First-principles data

Task: estimate the PBEsol on HSE06 geometries result for a Sn atom occupying a Si lattice site in low quartz (SiO2) (charge -1, spin 1/2, about C1 symmetry, nucleus: O with 1 Si at 1.59 Å and 1 Sn at 2.03 Å, 2.03 Å from the atom with the most spin) (remark: a lower, rearranged state exists).
Answer: isotropic ¹⁷O hyperfine coupling a -114 MHz, axial ¹⁷O hyperfine coupling b (A∥ = a + 2b) -27.7 MHz, quadrupole coupling eQVzz/h of ¹⁷O 3.47 MHz and net spin on the atom (in its Voronoi cell) 0.180 electrons

Task: estimate the DD-PBE0 on HSE06 geometries result for a Fe atom occupying a Hf lattice site in monoclinic HfO2 (charge -1, spin 5/2, about C1 symmetry, nucleus: O with 2 Hf at 2.02 to 2.03 Å and 1 Fe at 2.06 Å, 2.06 Å from the atom with the most spin).
Answer: isotropic ¹⁷O hyperfine coupling a -11.1 MHz, axial ¹⁷O hyperfine coupling b (A∥ = a + 2b) -3.67 MHz, quadrupole coupling eQVzz/h of ¹⁷O -1.19 MHz and net spin on the atom (in its Voronoi cell) 0.124 electrons